compound, space group, method, shear modulus G [GPa], Young's modulus (Y) [GPa]
CoVO₄, Cc, r²SCAN+U, 90, 233